1. clean TiN(100), reaction Mo(PhEt)2 → Mo(PhEt)* + PhEt* (Mo(PhEt)2 = bis(ethylbenzene)molybdenum) at a full inhibitor layer of bis(dimethylamino)dimethylsilane (bound by SiMe2(NMe2)2 → SiC4H12N* + C2H6N*; 1.1 per nm²), less one molecule per cell,, 1.78 nm² supercell: r2SCAN+rVV10 (remark: not checked against measurements; a structure isn't fully relaxed; from a constrained structure, not a true saddle) ΔETS (vs. separated reactants) -1.15 eV, change in transition-state energy due to the inhibitor (inhibited − uninhibited, most favorable site on each) -1.13 eV
2. Ru(0001) (clean surface), reaction Ru(tmm)(CO)3 → Ru(tmm)(CO)2* + CO* (Ru(tmm)(CO)3 = tricarbonyl(trimethylenemethane)ruthenium) at a full inhibitor layer of butylphosphonic acid (bound by BuPO3H2 → PC4H10O3* + ½ H2; 5.7 per nm²), less one molecule per cell,, 1.57 nm² supercell: rev-vdW-DF2//r2SCAN+rVV10 (remark: not checked against measurements; from a constrained structure, not a true saddle; the inhibitors move aside, over an unknown barrier; the reference layer relaxed to a lower form) ΔETS (vs. separated reactants) 3.30 eV, transition-state energy relative to the adsorbed state 3.66 eV, change in transition-state energy due to the inhibitor (inhibited − uninhibited, most favorable site on each) 6.64 eV
3. bare Si(001)-2×1 surface, reaction PH3(g) → PH2* + H* (dissociative adsorption; PH2 goes to the Si atom and H to the C atom) at the two atoms of one dimer (bare Si and bare C), 2.36 nm² surface cell: RPBE//r2SCAN+rVV10 (remark: r2SCAN+rVV10 missed its lab check on barriers) relative energy of the transition state (zero = separated reactants) 0.25 eV, reverse barrier height Eb,rev 2.16 eV
4. methylated a-SiO2 (SiOCH model) with 2.8 Si-CH3 and 1.4 OH per nm², reaction O-H* + Ru(tmm)(CO)3 → O-Ru(CO)3(tmm·H)* (Ru(tmm)(CO)3 = tricarbonyl(trimethylenemethane)ruthenium) at a full inhibitor layer of HCOOH (bound by HCOOH + OH* → CHO2* + H2O; 1.4 per nm²), less one molecule per cell,, 1.45 nm² supercell: rev-vdW-DF2//r2SCAN+rVV10 (remark: not checked against measurements; one patch of a glass that a learned potential made; the slab may have a lower form) ΔETS (vs. separated reactants) 2.09 eV, transition-state energy relative to the adsorbed state 2.53 eV, change in transition-state energy due to the inhibitor (inhibited − uninhibited, most favorable site on each) 1.62 eV, ΔE, separated reactants → adsorbed products 1.17 eV
5. amorphous Al2O3 with 7.2 OH per 100 Å² of surface, reaction MoF6 → MoF5* + F* at a full inhibitor layer of acetic acid (bound by AcOH + OH* → C2H3O2* + H2O; 5.4 per nm²), less one molecule per cell,, 1.11 nm² supercell: optB88-vdW//r2SCAN+rVV10 (remark: not checked against measurements; one patch of a glass that a learned potential made; the reference layer relaxed to a lower form; the slab has a lower form) ΔETS (vs. separated reactants) 0.98 eV, transition-state energy relative to the adsorbed state 1.63 eV, change in transition-state energy due to the inhibitor (inhibited − uninhibited, most favorable site on each) 2.61 eV
6. bare W(110), reaction [C5H7O2]* + HfCl4 → Cl* + [C5H7O2]HfCl3* at a full inhibitor layer of acetylacetone (enol) (bound by Hacac → C5H7O2* + ½ H2; 2.7 per nm²), 1.48 nm² cell: r2SCAN+rVV10 (remark: not checked against measurements; a higher saddle may lie on the way; an unconfirmed saddle) ΔETS (vs. separated reactants) 0.50 eV, transition-state energy relative to the adsorbed state 0.91 eV
7. OH-terminated disordered RuO2 layer on Ru(0001) at 3.8 OH/nm², modelling native ruthenium oxide, reaction Ru(tmm)(CO)3 → Ru(CO)3* + tmm* (Ru(tmm)(CO)3 = tricarbonyl(trimethylenemethane)ruthenium), 1.57 nm² supercell: r2SCAN+rVV10 (remark: this method missed its lab check on barriers; one patch of a glass that a learned potential made) ΔETS (vs. separated reactants) 0.85 eV
8. Co(0001) (clean surface), reaction Hf(NMe2)4 → Hf(NMe2)3* + NMe2* (Hf(NMe2)4 = tetrakis(dimethylamido)hafnium) at a full inhibitor layer of butanethiol (bound by BuSH → C4H9S* + ½ H2; 6.1 per nm²), less one molecule per cell,, 1.47 nm² supercell: rev-vdW-DF2//r2SCAN+rVV10 (remark: not checked against measurements; a structure isn't fully relaxed; a surface atom is drawn up, over an unknown barrier; from a constrained structure, not a true saddle) ΔETS (vs. separated reactants) 4.52 eV, transition-state energy relative to the adsorbed state 5.01 eV